Simulation summary

amorphous SiO2 with 4.1 OH/nm², band of the rock of CH2 bonded to two C (mixed with the rock of CH2 bonded to C and N; the higher in wavenumber of 2 such; 2 modes per cell) at the reacting site after the step O-H* + SiMe3(NC4H8) → O-SiMe2(NC4H8)* + CH4, in-plane cell area of 1.5 nm² by rev-vdW-DF2 (remark: not checked against measurements; one small patch, and a learned potential made the glass; the product may have lower forms) => integrated IR absorption intensity per cell, polarised along the surface normal 5.6 km/mol